DFT-PBEsol run on Ni2Pt2GeSi3 in Pm (remark: doubtful: it includes the strain energy of another functional's geometry) finished: enthalpy of mixing ΔH_mix from the Pm end members Ni₄GeSi₃ and Pt₄GeSi₃ = 14.48 meV atom⁻¹